compound	space group	functional	distance to the next valence band [eV]
C32H18F4	P-1	r²SCAN+rVV10	0.77
orthorhombic AgCuIn2Sn2S8	Imm2, no. 44	DFT (r2SCAN)	0.00
triclinic C7H10NO5P	P-1, no. 2	r²SCAN+rVV10	0.13
monoclinic C6H16In2N2Se5	C2/c, no. 15	r²SCAN+rVV10	0.00
Cs3Pm2TmTe6	C2/m	r²SCAN+rVV10	0.00
CsC3ON3	P21/c	DFT (r2SCAN)	0.00
monoclinic K2Ag2BaCl6	C2/m, no. 12	r²SCAN+rVV10	0.08
Ba3Si4As6	P21/m	r²SCAN+rVV10	0.10
monoclinic Ag2ZrF6	P21/c, no. 14	DFT (r2SCAN)	0.00
tetragonal Ca4AsPO	I4mm, no. 107	DFT (r2SCAN)	0.00
trigonal TlInCr2O8	P-3m1, no. 164	DFT (r2SCAN)	0.01
monoclinic Bi3CuS5	C2/m, no. 12	DFT (r2SCAN)	0.38